Calculated properties

PBEsol on HSE06 geometries run on alpha-Al2O3, C–C defect pair (C_O–C_O), charge +1, spin 1/2, about C1 symmetry, nucleus: Al with 5 O at 1.84 to 2.02 Å and 1 C at 2.10 Å, 3.0 Å from the atom with the most spin finished: aluminum-27 nuclear quadrupole coupling eQV_zz/h = -3.36 MHz, Voronoi spin population of the atom = 0.066 electrons